DFT results

## Mo [Im3̄m], free-standing 4.01 nm thick (110) film, 18-atomic-layer film with current flowing along [001] at 300 K
PBEsol on rescaled r²SCAN geometries results
remark: not checked against measurements
ballistic conductance per width (Fermi level shifted by -0.2 eV): 63.7 G₀/nm
ballistic conductance per width (Fermi level shifted by -0.1 eV): 64.2 G₀/nm
ballistic conductance per width (Fermi level shifted by +0.1 eV): 70.1 G₀/nm
ballistic conductance per width (Fermi level shifted by +0.2 eV): 76.2 G₀/nm